Computed values

gaseous SiCl2BrI, name: bromodichloroiodosilane by ωB97X-D3(BJ) => chlorine–silicon–iodine angle 110 degrees